Computed values

## HCOOH(ads) → HCOO(ads) + H(ads) on Ru(0001) with 0.6 nm⁻² of preadsorbed para-cymene, 1.59 nm² cell, cymene: p-cymene
r2SCAN+rVV10//rev-vdW-DF2 results
remark: the same calculation in rev-vdW-DF2 missed its lab check on clean surfaces' barriers; any barrier to entering the layer is left out
energy of the transition state relative to the gas-phase reactant: -0.71 eV

## HCOOH* dissociation into HCO* and OH* on Cl-precovered Mo(321) (7.2 Cl/nm²), slab area 1.11 × 10⁻¹⁴ cm² per cell
r2SCAN+rVV10//rev-vdW-DF2 results
remark: the same calculation in rev-vdW-DF2 missed its lab check on clean surfaces' barriers; any barrier to entering the layer is left out
energy of the transition state relative to the gas-phase reactant: -0.87 eV

## reaction Rh(acac)(cod)* → Rh(cyclo[CCH2CH2CHCHCH2CH2CH])(acac)* + H* on Rh(211) precovered with 7.9 O per nm², 1.78 nm² cell, acac: acetylacetonate, cod: 1,5-cyclooctadiene
r2SCAN+rVV10//rev-vdW-DF2 results
remark: the same calculation in rev-vdW-DF2 missed its lab check on clean surfaces' barriers; the surface itself rearranges; any barrier to entering the layer is left out; the slab's lower magnetic state isn't used
energy of the transition state relative to the gas-phase reactant: -1.12 eV